Calculated properties

formula & space group & case & method & remark & result \\
\hline
trigonal Si$_{2}$CGe & P3m1, trigonal & (11-20) surface plane, 5.2 Å thin film & GGA-PBE & doubtful & density of states N(E) averaged over approximately E$_{F}$ ± 0.2 eV 0.084 states/eV per atom \\
Ca & - & (110)-oriented film, thickness ≈ 14 Å, Sr substituted for the outermost Ca & PBE+D3 & - & density of states N(E) averaged over approximately E$_{F}$ ± 0.2 eV 1.346 states/eV per atom \\
monoclinic TaSnS$_{3}$Se & Pm, monoclinic & - & GGA-PBE & - & density of states N(E) averaged over approximately E$_{F}$ ± 0.2 eV 0.395 states/eV per atom \\
hexagonal ordered Ta$_{0.5}$Nb$_{0.5}$N & P-6m2, hexagonal & - & GGA-PBE & doubtful & density of states N(E) averaged over approximately E$_{F}$ ± 0.2 eV 0.065 states/eV per atom \\
orthorhombic CoNiSi$_{2}$ & Pmm2, orthorhombic & - & DFT-LDA & - & density of states N(E) averaged over approximately E$_{F}$ ± 0.2 eV 0.467 states/eV per atom; mean Fermi speed 3.268 10⁵ m/s; largest local spin magnetic moment μ$_{spin}$ 0.000 Bohr magnetons \\
Ti3Sn & Cmcm & - & GGA-PBEsol & - & density of states N(E) averaged over approximately E$_{F}$ ± 0.2 eV 0.932 states/eV per atom \\
cubic NiSi$_{2}$ & Fm-3m, cubic & (1 1 1) surface plane, 15.7 Å thin film & r²SCAN & - & density of states N(E) averaged over approximately E$_{F}$ ± 0.2 eV 0.302 states/eV per atom \\
TiC & P63/mmc & (10-10) surface, 6.2 Å film & GGA-PBEsol & - & density of states N(E) averaged over approximately E$_{F}$ ± 0.2 eV 0.162 states/eV per atom \\
ordered W$_{0.5}$Mo$_{0.5}$ & - & (001)-oriented film, ~10 Å thick ({211} of the parent cubic lattice), outermost W replaced by Nb & GGA-PBE & - & density of states N(E) averaged over approximately E$_{F}$ ± 0.2 eV 0.674 states/eV per atom \\
Rh & - & (11-20) film, about 8 Å thick & GGA-PBE & - & density of states N(E) averaged over approximately E$_{F}$ ± 0.2 eV 1.636 states/eV per atom \\
alpha-Hf & - & (11-20) surface plane, 9.6 Å thin film & r²SCAN & doubtful & density of states N(E) averaged over approximately E$_{F}$ ± 0.2 eV 0.569 states/eV per atom \\
trigonal TaSi$_{3}$C$_{2}$Ge$_{2}$ & P3m1, trigonal & (11-20) surface plane, 5.1 Å thin film & r²SCAN & doubtful & density of states N(E) averaged over approximately E$_{F}$ ± 0.2 eV 0.273 states/eV per atom \\
orthorhombic ordered Nb$_{0.5}$Ta$_{0.5}$ & Cmmm, orthorhombic & (1 0 0) surface plane, 6.5 Å thin film & GGA-PBE & - & density of states N(E) averaged over approximately E$_{F}$ ± 0.2 eV 1.434 states/eV per atom \\
Ti$_{2}$O & - & (10-10)-oriented film, thickness ≈ 10 Å, Co substituted for the outermost Ti & PW91 & - & density of states N(E) averaged over approximately E$_{F}$ ± 0.2 eV 0.397 states/eV per atom; degree of spin polarisation around E$_{F}$ -18.49 %; largest local spin magnetic moment μ$_{spin}$ 0.966 Bohr magnetons \\
monoclinic ordered PtS$_{0.5}$Se$_{1.5}$ & Pm, monoclinic & - & rev-vdW-DF2 & - & density of states N(E) averaged over approximately E$_{F}$ ± 0.2 eV 0.194 states/eV per atom \\
monoclinic ordered PtSSe$_{0.5}$Te$_{0.5}$ & Cm, monoclinic & - & GGA-PBEsol & - & density of states N(E) averaged over approximately E$_{F}$ ± 0.2 eV 0.231 states/eV per atom \\
tetragonal MgIn & P4/mmm, tetragonal & (1 1 0) surface plane, 18.3 Å thin film & DFT-LDA & - & density of states N(E) averaged over approximately E$_{F}$ ± 0.2 eV 0.415 states/eV per atom \\
CoFe & - & (110)-oriented film, thickness ≈ 8 Å, Al substituted for the outermost Fe & DFT-LDA & - & density of states N(E) averaged over approximately E$_{F}$ ± 0.2 eV 0.743 states/eV per atom; degree of spin polarisation around E$_{F}$ -18.93 %; largest local spin magnetic moment μ$_{spin}$ 2.553 Bohr magnetons \\
hexagonal ordered Hf$_{0.5}$Zr$_{0.5}$ & P-6m2, hexagonal & (11-20) surface plane, 8.0 Å thin film & GGA-PBE & doubtful & density of states N(E) averaged over approximately E$_{F}$ ± 0.2 eV 0.946 states/eV per atom \\
trigonal Pt$_{2}$Rh & P-3m1, trigonal & - & GGA-PBE & - & density of states N(E) averaged over approximately E$_{F}$ ± 0.2 eV 1.920 states/eV per atom; mean Fermi speed 3.505 10⁵ m/s \\
orthorhombic CoNiB & Ima2, orthorhombic & - & GGA-PBEsol & - & density of states N(E) averaged over approximately E$_{F}$ ± 0.2 eV 1.051 states/eV per atom; degree of spin polarisation around E$_{F}$ -27.56 %; largest local spin magnetic moment μ$_{spin}$ 0.280 Bohr magnetons \\
bcc Fe & Im-3m & (001) surface, 12.9 Å film & GGA-PBE & - & density of states N(E) averaged over approximately E$_{F}$ ± 0.2 eV 1.163 states/eV per atom; degree of spin polarisation around E$_{F}$ -2.19 %; largest local spin magnetic moment μ$_{spin}$ 2.888 Bohr magnetons \\
monoclinic ordered NiGe$_{0.5}$Si$_{0.5}$ & P2$_{1}$, monoclinic & (1 0 0) surface plane, 18.2 Å thin film & RPBE & - & density of states N(E) averaged over approximately E$_{F}$ ± 0.2 eV 0.381 states/eV per atom \\
rhombohedral TiNiSi$_{4}$ & R-3m, rhombohedral & - & GGA-PBEsol & - & density of states N(E) averaged over approximately E$_{F}$ ± 0.2 eV 0.342 states/eV per atom \\
Lu4IrCuZn2 & R-3m & (10-10) surface, 4.1 Å film & r²SCAN & - & density of states N(E) averaged over approximately E$_{F}$ ± 0.2 eV 0.765 states/eV per atom \\
PtNiGe2 & Pmc21 & (010) surface, 18.2 Å film & GGA-PBE & - & density of states N(E) averaged over approximately E$_{F}$ ± 0.2 eV 0.448 states/eV per atom \\
monoclinic NbWSi$_{4}$ & C2/m, monoclinic & (1 0 0) surface plane, 8.0 Å thin film & GGA-PBE & - & density of states N(E) averaged over approximately E$_{F}$ ± 0.2 eV 0.584 states/eV per atom \\
tetragonal RhPd & P4/mmm, tetragonal & (1 1 0) surface plane, 11.5 Å thin film & GGA-PBEsol & - & density of states N(E) averaged over approximately E$_{F}$ ± 0.2 eV 1.860 states/eV per atom \\
tetragonal CuBiOTe & P4/nmm, tetragonal & - & GGA-PBE & doubtful & density of states N(E) averaged over approximately E$_{F}$ ± 0.2 eV 0.090 states/eV per atom \\
tetragonal CaMoS$_{2}$Cl & I-4m2, tetragonal & (1 0 0) surface plane, 3.8 Å thin film & DFT-LDA & - & density of states N(E) averaged over approximately E$_{F}$ ± 0.2 eV 0.880 states/eV per atom \\
GaAl5As6 & C2/m & (100) surface, 6.7 Å film & r²SCAN & doubtful & density of states N(E) averaged over approximately E$_{F}$ ± 0.2 eV 0.169 states/eV per atom \\
monoclinic PtNiGeSi & P2$_{1}$/m, monoclinic & (0 1 0) surface plane, 5.3 Å thin film & GGA-PBE & - & density of states N(E) averaged over approximately E$_{F}$ ± 0.2 eV 0.517 states/eV per atom \\